Computed values

Calculations on In2S (Cmcm) (-4.5% biaxial strain in the (001) plane, other dimensions held) with DFT (r2SCAN) yield an average nearest-neighbour interatomic distance of 2.659 Å, a minimum first-shell coordination distance d_min of S of 2.628 Å and a maximum first-shell S–neighbour separation r_max of 2.980 Å.
With DFT (r2SCAN), we obtain for Sc₂Se (I4/mmm) (constrained to the Sc₂Te lattice) an average nearest-neighbour interatomic distance of 2.936 Å and an average of the 9 shortest interatomic distances from the Se site of 2.990 Å.
With DFT (r2SCAN), we obtain for CrNi₂ (Cmcm) (constrained to the WNi₂ lattice) an average nearest-neighbour interatomic distance of 2.553 Å and an average of the 12 shortest interatomic distances from the Cr site of 2.580 Å.
Calculations on Zn₂Si₂PAs₃ (C2) ((001) biaxial strain, ε_∥ = +3%, ε_⊥ = 0) with DFT (r2SCAN) yield an average nearest-neighbour interatomic distance of 2.372 Å, a minimum first-shell coordination distance d_min of P of 2.320 Å and a maximum first-shell P–neighbour separation r_max of 2.416 Å.
With DFT (r2SCAN), we obtain for NaRuF₆ (R3̄) ((0001) biaxial strain, ε_∥ = +1%, ε_⊥ = 0) an average nearest-neighbour interatomic distance of 1.920 Å, a minimum first-shell coordination distance d_min of Ru of 1.867 Å and a maximum first-shell Ru–neighbour separation r_max of 1.867 Å.
With DFT (r2SCAN), we obtain for SrGa4O7 (C2/c) (+1.5% uniaxial strain along [010], other dimensions held) an average nearest-neighbour interatomic distance of 1.885 Å, a minimum first-shell coordination distance d_min of Ga of 1.806 Å and a maximum first-shell Ga–neighbour separation r_max of 1.891 Å.
Calculations on Zr3BN (R32) (on the lattice of Zr3CN) with DFT (r2SCAN) yield an average nearest-neighbour interatomic distance of 2.276 Å and an average of the 6 shortest interatomic distances from the B site of 2.380 Å.
With DFT (r2SCAN), we obtain for Sr₂CuZn (Amm2) (constrained to the Sr₂IrZn lattice) an average nearest-neighbour interatomic distance of 2.833 Å and an average of the 2 shortest interatomic distances from the Cu site of 2.493 Å.
With DFT (r2SCAN), we obtain for InGa₃P₃Sb (R3m) ((0001) biaxial strain, ε_∥ = +1%, ε_⊥ = 0) an average nearest-neighbour interatomic distance of 2.437 Å, a minimum first-shell coordination distance d_min of Sb of 2.572 Å and a maximum first-shell Sb–neighbour separation r_max of 2.654 Å.
Calculations on TlFeB₂O₆ (R3̄) (constrained to the InFeB₂O₆ lattice) with hybrid DFT (HSE06) yield an average nearest-neighbour interatomic distance of 1.513 Å and an average of the 6 shortest interatomic distances from the Tl site of 2.226 Å.
Calculations on MgTiAuCu (F4̄3m) (constrained to the MgTiAuAg lattice) with DFT (r2SCAN) yield an average nearest-neighbour interatomic distance of 2.813 Å and an average of the 8 shortest interatomic distances from the Cu site of 2.813 Å.
With DFT (r2SCAN), we obtain for MnFeInGa (Pmmm) ((010) biaxial strain, ε_∥ = -3%, ε_⊥ = 0) an average nearest-neighbour interatomic distance of 2.697 Å, a minimum first-shell coordination distance d_min of In of 2.697 Å and a maximum first-shell In–neighbour separation r_max of 2.780 Å.
Calculations on BaLa3Pd (Pm-3m) (on the lattice of BaSr3Pd) with DFT (r2SCAN) yield an average nearest-neighbour interatomic distance of 3.332 Å and an average of the 2 shortest interatomic distances from the La site of 3.077 Å.
With r2SCAN+D3(BJ), we obtain for 1T-HfSe2 (P-3m1) (+1.5% biaxial strain in the (0001) plane, other dimensions held) an average nearest-neighbour interatomic distance of 2.675 Å, a minimum first-shell coordination distance d_min of Hf of 2.675 Å and a maximum first-shell Hf–neighbour separation r_max of 2.675 Å.
With HSE06+D3, we obtain for ScHAt₂ (P6₃/mmc) (constrained to the YHAt₂ lattice) an average nearest-neighbour interatomic distance of 2.716 Å and an average of the 3 shortest interatomic distances from the Sc site of 2.332 Å.
With hybrid DFT (HSE06), we obtain for manganese monoxide (Cmc2₁) ((001) biaxial strain, ε_∥ = -3%, ε_⊥ = 0) an average nearest-neighbour interatomic distance of 2.006 Å, a minimum first-shell coordination distance d_min of Mn of 2.006 Å and a maximum first-shell Mn–neighbour separation r_max of 2.009 Å.
With DFT (r2SCAN), we obtain for HgZnO₂ (I4̄2d) (constrained to the CdZnO₂ lattice) an average nearest-neighbour interatomic distance of 2.014 Å and an average of the 4 shortest interatomic distances from the Hg site of 2.244 Å.
With DFT (r2SCAN), we obtain for Sr₂ScNbO₆ (Fm3̄m) (constrained to the Sr₂AlNbO₆ lattice) an average nearest-neighbour interatomic distance of 2.091 Å and an average of the 6 shortest interatomic distances from the Sc site of 1.975 Å.
With DFT (r2SCAN), we obtain for Zr2SnN (R3m) (on the lattice of Ti2SnN) an average nearest-neighbour interatomic distance of 2.337 Å and an average of the 3 shortest interatomic distances from the Zr site of 2.171 Å.
Calculations on Ti₂Mg (Cmcm) (constrained to the Ti₂In lattice) with DFT (r2SCAN) yield an average nearest-neighbour interatomic distance of 2.817 Å and an average of the 12 shortest interatomic distances from the Mg site of 2.985 Å.
Calculations on CsCl-type KH (Pm-3m) (+1.2% biaxial strain in the (001) plane) with DFT (r2SCAN) (remark: doubtful) yield an average nearest-neighbour interatomic distance of 2.940 Å, a minimum first-shell coordination distance d_min of H of 2.940 Å and a maximum first-shell H–neighbour separation r_max of 2.940 Å.
With DFT-PBEsol, we obtain for ZrMo₂B₂ (I4/mmm) (constrained to the ZrV₂B₂ lattice) an average nearest-neighbour interatomic distance of 2.128 Å and an average of the 8 shortest interatomic distances from the Mo site of 2.373 Å.
With DFT (r2SCAN), we obtain for MgZn₄Se₂Te₃ (R3m) (constrained to the MgCd₄Se₂Te₃ lattice) an average nearest-neighbour interatomic distance of 2.691 Å and an average of the 4 shortest interatomic distances from the Zn site of 2.729 Å.
Calculations on Ni₂PdIn (P4/mmm) (constrained to the Ni₂AuIn lattice) with DFT (r2SCAN) yield an average nearest-neighbour interatomic distance of 2.687 Å and an average of the 12 shortest interatomic distances from the Pd site of 2.735 Å.